orthorhombic La2Pd4Ga5 (Fmmm)
functional: DFT (r2SCAN)
absolute value of eQV_zz/h at the palladium nucleus: 51.6 MHz
highest zero-field quadrupole resonance frequency of the Pd nuclei: 14.8 MHz

trigonal Y2CH2 (P-3m1)
functional: DFT (r2SCAN)
absolute value of eQV_zz/h at the hydrogen nucleus: 0.0038 MHz
highest zero-field quadrupole resonance frequency of the H nuclei: 0.0028 MHz